With SCAN, we obtain for In3LaY2Ga3 [Amm2] (remark: doubtful: it includes the strain energy of another functional's geometry) an energy of mixing from InYGa and InLaGa in the P-62m structure of 6.423 meV/atom.
With SCAN, we obtain for orthorhombic Ga3YLa2In3 [Amm2, no. 38] (remark: doubtful: it includes the strain energy of another functional's geometry) an energy of mixing from InYGa and InLaGa in the P-62m structure of 5.379 meV/atom.